When Cs5TlSc2B4O12 (space group P1) is calculated with DFT-r2SCAN, the magnetic moment is 0.00 μB per atom.
When WSc2O6 (space group P42/mnm) is calculated with DFT-r2SCAN, the magnetic moment is 0.00 μB per atom.
When Fe2OsTe6 (space group P-31m) is calculated with DFT-r2SCAN, the magnetic moment is 0.00 μB per atom.
When Zr4Mo (space group I4/m) is calculated with DFT-r2SCAN, the magnetic moment is 0.00 μB per atom.
We ran r²SCAN+rVV10 on Sn(C2H6)(HF)2F2·2H2O (space group P1) and found that its magnetic moment is 0.00 μB per atom.
When ZrRa2Si2O8 (space group C2/m) is calculated with DFT-r2SCAN, the magnetic moment is 0.00 μB per atom.
When Ta2Sc5B12 (space group C2/m) is calculated with DFT-r2SCAN, the magnetic moment is 0.00 μB per atom.
When TaNa2H6 (space group P-62m) is calculated with DFT-r2SCAN, the magnetic moment is 0.00 μB per atom.
We ran rev-vdW-DF2 on SiP2S (space group Pmmn) and found that its magnetic moment is 0.00 μB per atom.
When Al3AsSe3 (space group R3m) is calculated with r²SCAN+rVV10, the magnetic moment is 0.00 μB per atom.
We ran r²SCANh on ordered ZnTe0.5S0.5 (space group Pna21) and found that its magnetic moment is 0.00 μB per atom.
When ScOF (space group Pca21) is calculated with DFT-r2SCAN, the magnetic moment is 0.00 μB per atom.
When XeCl2 (space group I4/mmm) is calculated with DFT-r2SCAN, the magnetic moment is 0.00 μB per atom.
We ran DFT-r2SCAN on Tl4(TeO3)3 (space group P31) and found that its magnetic moment is 0.00 μB per atom.
When In7Sb3Te6 (space group C2) is calculated with DFT-HSE06, the magnetic moment is 0.00 μB per atom.
We ran DFT-r2SCAN on Mo6IrGe (space group Pm-3) and found that its magnetic moment is 0.00 μB per atom.
When InSi2P (space group Pmm2) is calculated with r²SCAN+rVV10, the magnetic moment is 0.00 μB per atom.
When Al14Zn3Ta2Si (space group C2/m) is calculated with DFT-r2SCAN, the magnetic moment is 0.00 μB per atom.
We ran DFT-r2SCAN on GaZr2N (space group P63/mmc) and found that its magnetic moment is 0.00 μB per atom.
We ran DFT-r2SCAN on TlGeTaO5 (space group C2/c) and found that its magnetic moment is 0.00 μB per atom.
We ran HSE06+D3 on Ti2PTe2 (space group R-3m) and found that its magnetic moment is 0.00 μB per atom.
We ran r²SCANh on Ge2WO6 (space group Cc) and found that its magnetic moment is 0.00 μB per atom.
When MoNbO4 (space group I41md) is calculated with r²SCANh, the magnetic moment is 0.00 μB per atom.
When NiSi5P4 (space group I-4) is calculated with DFT-r2SCAN, the magnetic moment is 0.00 μB per atom.
We ran DFT-r2SCAN on GaO (space group Amm2) and found that its magnetic moment is 0.00 μB per atom.
We ran r²SCAN+rVV10 on BSBr (space group P212121) and found that its magnetic moment is 0.00 μB per atom.
We ran DFT-r2SCAN on LiNbGa2 (space group P4/mmm) and found that its magnetic moment is 0.00 μB per atom.
We ran DFT-r2SCAN on Zn2Co4MnZr (space group R-3m) and found that its magnetic moment is 0.00 μB per atom.
We ran DFT-r2SCAN on HoAu (space group Cmcm) (remark: 4f moments left out) and found that its magnetic moment is 0.00 μB per atom.
When Si4C4O (space group P-3m1) is calculated with DFT-r2SCAN, the magnetic moment is 0.00 μB per atom.
When TiZr2HfO8 (space group P21) is calculated with r²SCAN+rVV10, the magnetic moment is 0.00 μB per atom.
We ran r²SCAN+rVV10 on Sb2Se2S (space group Pnma) and found that its magnetic moment is 0.00 μB per atom.